Formula; Symmetry; System; Theory; V/N [Å³/atom]
rhombohedral NiCoW2Si2; R-3m; -; MACE-MPA-0 (machine-learned potential); 14.7
La2CuAu3Sn4; P-4m2; -0.8% biaxial strain in the (110) plane; PBEsol; 23.0
delta-Ni2Al3; -; -; rMS-RPBEl; 13.7
CdGa4P4S; R3m; +0.75% biaxial strain in the (10-10) plane; PET-OMAD-S (machine-learned potential); 21.1